Simulation summary

When Bi2NiO6Sn (space group R3) is calculated with r²SCAN, the CBM effective mass is 0.85 m₀.
We ran SCAN on ScInGaN3 (space group P3m1) (-2.4% biaxial strain in the (10-10) plane, other dimensions held) and found that its CBM effective mass is 0.45 m₀.
When Ba2H3NO6 (space group P-62m) (+2% uniaxial strain along [0001], other dimensions held) is calculated with r²SCAN, the CBM effective mass is 3.63 m₀.
We ran r2SCAN+D3(BJ) on O5ReY2 (space group P4/n) and found that its CBM effective mass is 0.99 m₀.
When Br5K2Na3 (space group I4/mmm) is calculated with PBE, the CBM effective mass is 0.35 m₀.
When O10SbTa3 (space group Pm) is calculated with PBEsol (remark: doubtful), the CBM effective mass is 1.25 m₀.
When AgO4Re scheelite is calculated with PBEsol, the CBM effective mass is 0.94 m₀.
We ran PBEsol on ZrGe3O8 (space group C222) and found that its CBM effective mass is 0.39 m₀.
We ran LDA on monoclinic Ga2Se3 and found that its CBM effective mass is 0.12 m₀.
When Ag2GeMgS4 (space group I-4) is calculated with PBEsol, the CBM effective mass is 0.17 m₀.
When Hf2GeO6 (space group Immm) is calculated with PBEsol, the CBM effective mass is 0.50 m₀.
When Cl4Zr (space group P2/c) (-3% uniaxial strain along [100], other dimensions held) is calculated with r2SCAN+rVV10 (remark: doubtful), the CBM effective mass is 2.99 m₀.
When O3ScY (space group R3c) (-2.25% uniaxial strain along [0001]) is calculated with mBJ, the CBM effective mass is 3.04 m₀.
When GeO4PbRb2 (space group C2) is calculated with mBJ (remark: doubtful), the CBM effective mass is 1.99 m₀.
We ran PBEsol on Na2WO4 (space group Fd-3m) (-1.5% uniaxial strain along [111]) and found that its CBM effective mass is 0.52 m₀.
When MgO2Pb (space group P4mm) is calculated with rev-vdW-DF2, the CBM effective mass is 0.65 m₀.
When Bi6Se2Te7 (space group C2/m) is calculated with LDA, the CBM effective mass is 0.11 m₀.
We ran LDA on MgZn3O4 (space group Pm) (+1.5% shear strain between [100] and [001]) and found that its CBM effective mass is 0.20 m₀.
When GeSi15 (space group Amm2) is calculated with PBEsol, the CBM effective mass is 0.26 m₀.
When AlNbO4 (space group P-4m2) (at 5 GPa) is calculated with PBE (remark: doubtful), the CBM effective mass is 0.70 m₀.
We ran r²SCAN on BePbS2 (space group P3m1) and found that its CBM effective mass is 0.51 m₀.
When FeGeO6Si (space group P2) is calculated with LDA, the CBM effective mass is 1.70 m₀.
We ran GLLB-SC on tetragonal O3SrZr (space group I4/mcm) (+1.6% uniaxial strain along [001]) and found that its CBM effective mass is 0.79 m₀.
When Li2O6SnTe (space group R3) is calculated with revTPSS, the CBM effective mass is 0.44 m₀.
We ran r²SCAN on ClLaTe (space group P4/nmm) and found that its CBM effective mass is 0.44 m₀.
When Ge2ZrTiO6 (space group Pmm2) is calculated with PBE, the CBM effective mass is 0.51 m₀.
When O6PbSrTi2 (space group P4/mmm) is calculated with r²SCAN (remark: doubtful), the CBM effective mass is 0.67 m₀.
We ran PBEsol on Li2SiO3 (space group Cmc21) and found that its CBM effective mass is 0.55 m₀.
When GeHfO6Zr (space group P3m1) is calculated with PBEsol+U (remark: doubtful), the CBM effective mass is 1.05 m₀.
When Al4As5Ga2P (space group P3m1) is calculated with PBE+D3(BJ), the CBM effective mass is 0.10 m₀.
When O5Ta2 (space group Pmmn) (+2.25% biaxial strain in the (001) plane, other dimensions held) is calculated with vdW-DF, the CBM effective mass is 0.43 m₀.
We ran WC on MgCdZnS3 (space group P3m1) and found that its CBM effective mass is 0.17 m₀.